Computed values

Compound  Symmetry  System  Functional  Result
4H-silicon carbide  -  Mn dopant on a Si site, 4H polytype, charge -2, spin 5/2, on the hexagonal site of Si, about C3v symmetry, nucleus: C with 4 Si at 1.88 to 1.90 Å, 3.61 Å from the atom with the most spin, mean of 3 alike  hybrid DFT (HSE06)  A<sub>iso</sub>(¹³C) 0.31 MHz; axial component b of the carbon-13 hyperfine tensor (A∥ = a + 2b) 0.38 MHz; spin density integrated over the atom's Voronoi cell 0.005 electrons; net p-electron spin within the atom's projector augmented-wave sphere 0.002 electrons
cubic carbon  Fd-3m  substitutional Cl, charge -2, spin 1/2, about Cs symmetry, nucleus: C with 4 C at 1.48 to 1.56 Å, 1.48 Å from the atom with the most spin, mean of 2 alike  hybrid DFT (HSE06)  A<sub>iso</sub>(¹³C) -22.7 MHz; axial component b of the carbon-13 hyperfine tensor (A∥ = a + 2b) 0.80 MHz; spin density integrated over the atom's Voronoi cell -0.002 electrons; local s-channel spin population (PAW-sphere projection) -0.004 electrons; net p-electron spin within the atom's projector augmented-wave sphere -0.016 electrons